Calculated properties

BiBr (space group P-1), Sn substituting for Bi (site 3 of 4), 1 in 16 by HISS (remark: doubtful: the moment doesn't fit the electron count, so bands are partly filled on this k-mesh) -> calculated energy gap between occupied and unoccupied states 0.000 eV, net magnetic moment of the simulation cell (spin only) 0.500 μ_B, maximum local spin moment 0.170 μ_B
Ti5Co4Pd (space group P4/mmm), neutral Ti vacancy (site 3 of 3), 40-atom cell by DFT (PBEsol) -> mean outward relaxation of the nearest neighbours around the defect -0.045 Å, largest displacement of a host atom 0.170 Å
Ru3V2 (space group I4/mmm), substitutional Ti on the vanadium site, 1 in 10 by r2SCAN meta-GGA -> electronic DOS in a window of about ±0.4 eV centered on the Fermi energy 0.765 states/eV per atom
Ir3Ru(11-20) surface (space group R-3m), 5.4 Å film by DFT (PBEsol) -> surface energy 3.42 J/m^2
ClRhTe (space group C2/m), two-dimensional structure, 2 layers by HSEsol -> CBM effective mass 0.43 mₑ
zincblende TeZn, substitutional vanadium on the Zn site, 12.5% V by PBEsol+DMFT -> largest screened d-shell local moment in the paramagnetic phase 2.986 μ_B, largest unscreened (instantaneous) d-shell local moment 3.136 μ_B
CdSe3Zn2(010) surface (space group Cc), 12.3 Å film by HISS -> calculated lowest direct bandgap 2.810 eV
Br4Cl2RuTl2(110) surface (space group C2/m), 17.0 Å film by r2SCAN meta-GGA -> average distance from each atom to its closest neighbor 2.621 Å, film thickness t from the outermost nuclear positions 14.73 Å, shortest interatomic distance 2.291 Å